First-principles data

According to DFT (r2SCAN), the (10-11) surface of Ni3Cu in R-3m (ending in Cu over Ni) has an E_vac − EF of 4.69 eV. According to DFT (r2SCAN), the tetragonal Sr4Cu2Fe3O8Se2 (101) surface in I4/mmm, No. 139 (outermost layer 2 Se, subsurface 2 Cu) has an E_vac − EF of 3.41 eV. At the DFT (r2SCAN) level, the hexagonal BaPd3Sn2 (0001) surface in P6mm, No. 183 (outermost layer 2 Sn, subsurface Ba) shows an E_vac − EF of 4.09 eV. At the DFT (r2SCAN) level, the tetragonal Sc2MgSi2 (100) surface in P4/mbm, No. 127 (outermost layer a half-occupied layer of Mg, subsurface Si) shows an E_vac − EF of 4.05 eV. According to DFT (r2SCAN), the hexagonal Sc3AuGa5 (0001) surface in P-62m, No. 189 (outermost layer Sc3Au, subsurface 5 Ga) has an E_vac − EF of 4.01 eV. At the DFT (r2SCAN) level, the tetragonal CaCu2Si2 (001) surface in I4/mmm, No. 139 (outermost layer Si, subsurface 2 Cu) shows an E_vac − EF of 4.70 eV. At the DFT (r2SCAN) level, the beta-TiFeH (001) surface in Pmma, No. 51 (outermost layer 2 H, subsurface Ti) shows an E_vac − EF of 4.16 eV. According to DFT (r2SCAN), the (131) surface of FeNi5 in Cmmm (ending in FeNi5 over FeNi5) has an E_vac − EF of 4.98 eV.